Calculated properties

Q: What does HLE17 give for Mn_Cr in A15 trichromium silicide (1 in 24)?
A: The average DOS within approximately ±0.4 eV of the Fermi level is 0.802 states/eV per atom.

Q: What does vdW-DF3-opt1 give for La4Au3Pb (space group Pmm2)?
A: The average DOS within approximately ±0.4 eV of the Fermi level is 1.016 states/eV per atom.